Computed values

Q: What does r2SCAN+U give for BiV5O10 (P1)?
A: The largest site-resolved magnetic moment is 1.40 μ_B, the J_s is 0.45 T and the ferromagnetic stabilization energy relative to the lowest competing magnetic order is 4 meV per magnetic atom.

Task: estimate the r2SCAN+U result for monoclinic sodium nickel oxide.
Answer: calculated density 4.80 g/cm³
In experiments on it, the density is 4.72 g/cm³ (monoclinic low-temperature form).

Task: estimate the r²SCAN result for Ba2BeN2 (I4/mmm).
Answer: atomic volume 20.4 Å³/atom

Q: What does r²SCAN give for the (111) surface of V3Mo2B6 (Cmmm)?
A: The work function Φ is 4.67 eV.

Task: estimate the r2SCAN+rVV10 result for Mn2Se3 (R-3).
Answer: atomic volume 20.9 Å³/atom

Task: estimate the r²SCAN result for FeAl6 (Cmcm).
Answer: modulus of elasticity in shear 67 GPa and Young's modulus (Y) 170 GPa

Q: What does a learned potential, at 300 K with vibrations, on a structure that the potential relaxed and DFT didn't give for Zr2TiN2 (C2/m)?
A: The V(300 K) from an ML potential including phonons is 13.41 Å³/atom.

Q: What does HSE give for CuZn2AlTe4 (I-42m)?
A: The theoretical minimum direct band gap is 2.19 eV and the theoretical band gap with SOC is 1.94 eV.

Task: estimate the the RPA on a reaction (on r2SCAN's orbitals) result for ordered LiTe0.5S1.5 (P2_1/c).
Answer: RPA-calculated energy change on liberating solid sulfur 0.15 eV per S atom

Task: estimate the r2SCAN+U result for perovskite HoVO3.
Answer: calculated density 7.91 g/cm³ and energy relative to competing phases -44 meV/atom

Task: estimate the r²SCAN result for Ni6Si2B (P-62m).
Answer: bulk modulus 235 GPa

Q: What does r²SCAN give for tetragonal TaNi3(001) (no spin)?
A: The surface energy is 2.79 J/m^2.

Q: What does BEEF-vdW against the same mixture relaxed again give for LaPd2Ga3 (P6/mmm) (compare: mixture)?
A: The ΔE vs. competing-phase mixture (BEEF-vdW) is 17 meV/atom.

Task: estimate the r²SCAN result for MnGa (R-3m).
Answer: largest site-resolved magnetic moment 3.48 μ_B, J_s 0.00 T, magnitude of the spin polarization at the Fermi level 0.00 % and ferromagnetic stabilization energy relative to the lowest competing magnetic order -62 meV per magnetic atom
Experiment gives MnGa (L1_0, P4/mmm) a saturation magnetisation of 0.78 T.

Task: estimate the r2SCAN+U result for Sr2MnSn2O8 (C2/m).
Answer: formation energy per atom -2.40 eV/atom

Task: estimate the diffusion Monte Carlo on cohesion (with LDA's fixed nodes) result for SrCaAl2Si2N6 (P1).
Answer: cohesive energy E_coh from diffusion quantum Monte Carlo 5.52 eV/atom